First-principles data

crystal; system; method; remark; result
H at the Σ5 (001) twist grain boundary in bcc Mo; one solute atom per 0.99 nm²; PBEsol; only its sign in r2SCAN was checked against measurements; Rice-Wang ΔW_sep per solute, no solute migration to a better surface site after cleavage (< 0 embrittling) -0.33 eV
Ta at the coincidence interface of Cu(111) with Ta-terminated WC-type TaN(0001); interfacial solute density of one atom per 0.66 nm², 4:3 surface cells in coincidence at 30°, TaN side strained by -0.6% and -0.6%; PBEsol; "the same calculation in r2SCAN missed its lab check; an idealized interface, with no sites tried inside the TaN; the conductor would break within itself first"; Rice-Wang strengthening energy per solute atom (positive = strengthening, negative = embrittling), solute remaining on the Cu surface 0.51 eV
P at the coincidence interface of Cu(111) with cubic (3C) SiC(111) terminated by Si; interfacial solute density of one atom per 0.72 nm², 13:9 surface cells in coincidence at 13.9°, SiC side strained by -1.4% and -1.4%; RPBE; "the same calculation in r2SCAN missed its lab check; an idealized interface, with no sites tried inside the SiC; the conductor would break within itself first; includes a transfer of charge that parted faces wouldn't have"; free-surface minus interface segregation energy per solute atom (Rice-Wang, negative = embrittling), with the solute on the SiC fracture surface -1.58 eV
Zn substituting for Cu at the (101)[010] symmetric tilt grain boundary in θ-CuAl2; one solute atom per 0.92 nm²; PBEsol; "not checked against measurements; a lower structure of the clean boundary exists"; Rice-Wang change in cleavage work per impurity atom (negative when embrittling), impurity at its minimum-energy site on either cleaved surface -0.45 eV
interstitial N at the Σ3 (112)[1-10] symmetric tilt grain boundary in RuAl with the CsCl structure; areal solute density 1/0.87 nm⁻²; PBEsol; not checked against measurements; Rice-Wang change in cleavage work per impurity atom (negative when embrittling), impurity at its minimum-energy site on either cleaved surface -0.73 eV
P substituting for Al at the Σ7 (321)[-111] symmetric tilt grain boundary in CsCl-type NiAl; one solute atom per 0.92 nm²; r2SCAN; not checked against measurements; "Rice-Wang ΔW_sep per solute, no solute migration to a better surface site after cleavage (< 0 embrittling) -0.18 eV; work of separation with solute minus that without, per area (solute not moved to another surface site after cleavage) -0.03 J m⁻²; surface binding energy of the solute with respect to a substitutional site in bulk NiAl, solute left in place on cleavage, negative for binding -1.20 eV"
interstitial C at the coincidence interface of Al-terminated θ-CuAl2(001) with Ti(0001); one impurity atom per 1.08 nm², near-coincidence match of 3:15 surface cells, in-plane rotation 15°, misfit accommodated by straining the titanium 0.1% and -3.6%; RPBE; "the same calculation in r2SCAN missed its lab check; an idealized interface, with no sites tried inside the Ti; the partner has distorted; the interface was relaxed in a higher electronic state; the conductor would break within itself first"; free-surface minus interface segregation energy per solute atom (Rice-Wang, negative = embrittling), with the solute on the CuAl2 fracture surface 2.22 eV
Ti at the Mo/β-Si3N4 coincidence phase boundary, (110) plane of Mo against (0001) plane of β-Si3N4; interfacial solute density of one atom per 1.05 nm², 15:2 surface cells in coincidence at 19.5°, Si3N4 side strained by 3.6% and 1.5%; RPBE; "the same calculation in r2SCAN missed its lab check; an idealized interface, with no sites tried inside the Si3N4; includes a transfer of charge that parted faces wouldn't have"; free-surface minus interface segregation energy per solute atom (Rice-Wang, negative = embrittling), with the solute on the Si3N4 fracture surface 0.06 eV
interstitial N at the metastable form of the coincidence interface of C54 TiSi2(001) with N-terminated wurtzite AlN(000-1); 0.79 nm² per solute atom, 4:9 coincidence of surface unit cells, 0.1° in-plane rotation, strain in AlN of 2.5% and 1.9%, a-axis shortest and c-axis longest; r2SCAN; "this method missed its lab check; an idealized interface, with no sites tried inside the AlN; the clean interface may be only metastable; the conductor would break within itself first"; "free-surface minus interface segregation energy per solute atom (Rice-Wang, negative = embrittling), with the solute on the TiSi2 fracture surface 0.27 eV; areal change in work of separation caused by the solute (negative if embrittling), solute on the TiSi2 fracture surface 0.06 J m⁻²"
Y substituting for Al at the (10-14) twin boundary in corundum Al2O3; charge state 0, one solute atom per 0.67 nm²; HSE06; "not checked against measurements; the fracture surfaces are metastable"; Rice-Wang change in cleavage work per impurity atom (negative when embrittling), impurity at its minimum-energy site on either cleaved surface -1.05 eV
Co at the Σ19 (331)[1-10] symmetric tilt grain boundary in fcc Cu; one solute atom per 1.11 nm²; RPBE; only its sign in r2SCAN was checked against measurements; Rice-Wang change in cleavage work per impurity atom (negative when embrittling), impurity at its minimum-energy site on either cleaved surface 0.00 eV
substitutional C on Si sites at the (011) twin boundary of C54-TiSi2; Γ = 1/1.13 atoms/nm², orthorhombic axes labelled so that a < b < c; RPBE; "not checked against measurements; the fracture surfaces are metastable"; Rice-Wang change in cleavage work per impurity atom (negative when embrittling), impurity at its minimum-energy site on either cleaved surface -1.92 eV
Al substituting for Ti at the coincidence interface of C54 TiSi2(001) with Si-terminated 3C-SiC(111); one solute atom per 0.59 nm², matched at 3:7 surface cells, rotated by 10.7°, SiC strained by 1.6% and 1%, with a the shortest axis and c the longest; r2SCAN; "this method missed its lab check; an idealized interface, with no sites tried inside the SiC; includes a transfer of charge that parted faces wouldn't have"; "free-surface minus interface segregation energy per solute atom (Rice-Wang, negative = embrittling), with the solute on the SiC fracture surface -0.58 eV; areal change in work of separation caused by the solute (negative if embrittling), solute on the SiC fracture surface -0.16 J m⁻²"
carbon at the coincidence-lattice interface between Rh(111) and the N-terminated (000-1) face of wurtzite-structure AlN; interfacial solute density of one atom per 0.75 nm², 4:3 surface cells in coincidence at 30°, AlN side strained by -0.1% and -0.1%; PBEsol; "the same calculation in r2SCAN missed its lab check; an idealized interface, with no sites tried inside the AlN; includes a transfer of charge that parted faces wouldn't have"; free-surface minus interface segregation energy per solute atom (Rice-Wang, negative = embrittling), with the solute on the AlN fracture surface -2.78 eV
interstitial N at the coincidence interface of B20 CoSi(001) with Ti(0001); one impurity atom per 1.15 nm², near-coincidence match of 6:15 surface cells, in-plane rotation 0°, misfit accommodated by straining the titanium 3.4% and -0.5%; RPBE; "the same calculation in r2SCAN missed its lab check; an idealized interface, with no sites tried inside the Ti; the partner has distorted; the interface was relaxed in a higher electronic state; the conductor would break within itself first"; Rice-Wang strengthening energy per solute atom (positive = strengthening, negative = embrittling), solute remaining on the Ti surface -0.79 eV
P occupying Ni sites at the coincidence-lattice interface of NiAl(110) against Si-terminated SiC(111) of the 3C polytype; interfacial solute density of one atom per 1.16 nm², 10:14 surface cells in coincidence at 10.9°, SiC side strained by 1.4% and -0.6%; RPBE; "the same calculation in r2SCAN missed its lab check; an idealized interface, with no sites tried inside the SiC; includes a transfer of charge that parted faces wouldn't have"; free-surface minus interface segregation energy per solute atom (Rice-Wang, negative = embrittling), with the solute on the SiC fracture surface -1.71 eV